Computed values

We ran r2SCAN on amorphous GeO2 on 4H-SiC (remark: a learned potential made the glass) and found that its dielectric layer mass density is 3.559 g/cm³ and its ε_inf (insulator) is 2.553.
When the thortveitite-structured Y2Si2O7(111)/Mo(110) interface is calculated with r²SCAN+rVV10 with HSE06 band edges, the Schottky barrier Φn is 1.88 eV.